[HISS] a Si dangling bond (backed by three N) with As in place of the Si near the interface of SiO2 on Si3N4, 6.8 Å into the amorphous Si3N4 from interface 1 (remark: one site in one model; a metastable level in HSE06; the glass itself may hold the carrier; the same calculation in HSE06 missed its lab check): transition level above valence band of amorphous Si3N4 (+1/0) = 0.55 eV
[DFT (r2SCAN)] tetragonal SnO2 (tin oxide) (#136), rutile-type, [100] uniaxial tension, all other stress components relaxed: transverse strain (along [010], at 1% tensile strain) = -0.6 %, transverse strain (along [010], at 2.5% tensile strain) = -1.5 %, transverse strain (along [010], at 5% tensile strain) = -3.0 %, transverse strain (along [010], at 7.5% tensile strain) = -4.3 %, transverse strain (along [010], at 10% tensile strain) = -5.6 %, transverse strain (along [010], at 12.5% tensile strain) = -6.8 %
[rev-vdW-DF2//r2SCAN+rVV10] clean β2(2×4)-reconstructed GaAs(001), neutral S atom on As's site, surface supercell of 2.55 nm² (remark: r2SCAN+rVV10 missed its lab check; the reference has a trapped carrier, so it depends on that one's depth): segregation energy from the seventh atomic layer to the top atomic layer (negative if favourable) = -0.28 eV, segregation energy from the seventh atomic layer to the third atomic layer (a fourfold site) (negative if favourable) = -0.40 eV, segregation energy from the seventh atomic layer to the fifth atomic layer (negative if favourable) = -0.22 eV
[HSE06-D3//r2SCAN+rVV10] XeF2/GaN(10-10) adsorption system with a bare substrate, undissociated, 1.01 molecules/nm² (remark: not checked against measurements; at best metastable, as a reacted form is lower in r2SCAN+rVV10): adsorption energy (negative if bound) = -0.89 eV
[r2SCAN-D4//rev-vdW-DF2] sublimation Ti2(C11H17)2F6(s) → Ti2(C11H17)2F6(g) (C11H17 has SMILES CCc1c(C)c(C)[c-](C)c1C), molecular crystal in the P21/c structure, primitive cell of 8 formula units (remark: the same calculation in rev-vdW-DF2 missed its lab check on differences between like compounds): static sublimation energy (no vibrations) = 138.4 kJ/mol, sublimation enthalpy at 298 K (estimated as the static energy minus 2RT) = 133.4 kJ/mol, D4 dispersion part of the static sublimation energy = 84.7 kJ/mol
[RPBE at r2SCAN's lattice] zinc blende ZnSe, lithium–lithium defect pair (LiZn–LiZn), charge 0, Cs symmetry, local vibrational mode: the 3rd highest of 4: harmonic wavenumber (64-site cell, one k-point) = 433 cm-1
[PBEsol on HSE06 geometries] 4H-SiC, vanadium at the silicon position neighboring chlorine at the carbon position, 4H polytype, charge +1, spin 3/2, on the quasi-cubic site of C and the quasi-cubic site of Si, about Cs symmetry, nucleus: V with 4 C at 1.98 to 2.43 Å and 1 Cl at 2.35 Å, part of the defect and with the most spin (remark: not checked against measurements): quadrupole coupling eQVzz/h of ⁵¹V = -5.49 MHz
[r2SCAN+rVV10] amorphous In2O3, reaction In-O + H2 → In-H + H-O of one molecule with one In-O bond, at one 2.05 Å bond picked for a low product, with the attacked In bonded to 5 O, and the leaving O to 3 In at angles of 100° and 141° to the bond, at the transition state (remark: a learned potential made the glass; reducing the cations instead may be far more favourable; the attacked bond doesn't fully break): Bader charge of the attacked In = 1.89 e, Bader charge of the leaving O = -1.20 e, Bader charge of the molecule's attacking H = -0.32 e, Bader charge of the transferred H = 0.34 e
[RPBE on r2SCAN+rVV10 geometries] tetragonal (P4mm) BaTiO3(001) sandwiched between short-circuited Pt(001) electrodes, 17 cation planes thick, ending in BaO, fcc Pt strained to fit the film, abrupt single-domain model, with Sr in place of all the outermost cations at its top interface, at the bottom electrode (remark: the same calculation in r2SCAN+rVV10 missed its lab check; includes any change in the interface's bonding): change in the electron barrier on polarization switching (pointing away from the electrode minus toward it) = -0.42 eV
[PBEsol on HSE06 geometries] cubic Y2O3 (Ia-3), Si on Y's site next to a vacancy of O, charge 0, spin 1/2, on the Y site with 6 O at a mean 2.28 Å, about C1 symmetry, nucleus: Y with 5 O at 2.14 to 2.36 Å, 3.83 Å from the atom with the most spin (remark: this charge is never the stable one): net spin on the atom (in its Voronoi cell) = 0.048 electrons
[HISS] complex of one oxygen vacancy and 2 fluorine atoms near the a-ZrO2/a-SiO2 interface, 1.2 Å from interface 1 on the amorphous ZrO2 side (remark: one site in one model; not checked against measurements): binding energy (positive if bound) relative to 2 free F atoms (charge 0 before and after) = 12.11 eV, binding energy (positive if bound) relative to 2 free F atoms (Fermi level at the CBM of amorphous ZrO2) = 12.11 eV
[DD-r2SCAN] monoclinic Ga2O3, vacancy–lithium defect pair (VO–LiGa), Ga site with 4 O neighbours at a mean 1.84 Å and O site with 3 Ga neighbours at a mean 1.91 Å, magnetic moment 1 μ_B at q = +1 and 0 μ_B at q = 0 (remark: such values missed their lab check): vertical emission energy if radiative (electron capture at charge +1) = 2.31 eV, vertical photoionization energy (electron release from charge 0) = 5.07 eV
[rev-vdW-DF2] SiH2I adsorbed on a MnP-type RhSi(011) slab (axes b < a < c), Si-terminated and precovered with 20.2 Rh per nm², A = 1.58 nm² (remark: an adsorbed state may be short-lived): net Bader charge on the adsorbate = 0.53 e, work function change on adsorption = -0.13 eV, highest harmonic wavenumber of the adsorbate = 1536 cm-1
[r2SCAN with HSE06 band edges] cubic La2O3 (Ia-3), interstitial N (remark: a lower state may be missing; such peaks were too low in GaN): emission peak if radiative (hole capture at charge -1) = 1.33 eV
[LAK on r2SCAN geometries] non-crystalline In-Ga oxide of metal composition In:Ga = 2:1, O atom (bonded to 4 In; 3.71 Å from the defect) at an O vacancy holding two H (charge +2; as one H on metal and a hydroxyl; the missing O was bonded to 1 In and 2 Ga; nearest metals Ga at 2.0 Å, Ga at 2.1 Å, In at 2.4 Å, In at 3.0 Å and Ga at 3.7 Å) (remark: such values missed their lab check; a learned potential made the glass): quadrupole coupling C_Q of ¹⁷O = 1.60 MHz
[rev-vdW-DF2] Mg substituting for one Si atom in the top layer of the Co/Si-terminated CoSi2(110) surface (remark: this method missed its lab check on pure metals): substitution energy (Mg taken from solid Mg, Si returned to solid Si) = 0.08 eV, segregation energy (from the like site 3.8 Å deep, negative if this site is favored) = -1.05 eV